Calculated properties

With r²SCAN, we obtain for the (130) surface of HfZr2C3 (Immm) a workfunction of 4.08 eV.
Calculations on SrPb2Bi(131) (Cmcm) with r²SCAN+rVV10 yield a workfunction of 3.53 eV.
Calculations on IrPd4Sb5(112) (C2/c) with r²SCAN yield a workfunction of 4.63 eV.
With PBEsol, we obtain for CaRh2Zn3(11-21) (P6/mmm) a workfunction of 3.99 eV.
With r²SCAN, we obtain for IrCu2Zn(010) (Cmcm) a workfunction of 4.93 eV.
Calculations on the (0001) surface of Ti4Sn2C3 (R-3m) with r²SCAN yield a workfunction of 4.97 eV.
With r²SCAN, we obtain for the (201) surface of IrGe2 (Cmce) a workfunction of 4.85 eV.
Calculations on La3CBi(112) (Pnma) with r²SCAN yield a workfunction of 2.52 eV.